Formula  Symmetry  Method  Result
AgLaOTe  P4/nmm  PBE  ρ_calc 7.17 g/cm3; E_hull (compound itself excluded from the hull) -8 meV/atom; cohesive energy (E_coh) 4.98 eV atom⁻¹
CsRhSb  P4/nmm  optB88-vdW  ρ_calc 5.42 g/cm3; N(EF) 0.70 per eV per atom
Mg4BeSi10O25  Cc  r2SCAN  ρ_calc 2.42 g/cm3; E_hull (compound itself excluded from the hull) 40 meV/atom; cohesive energy (E_coh) 6.21 eV atom⁻¹
BaB2O3F2  P31m  r2SCAN  ρ_calc 4.67 g/cm3; E_hull (compound itself excluded from the hull) 16 meV/atom; cohesive energy (E_coh) 6.28 eV atom⁻¹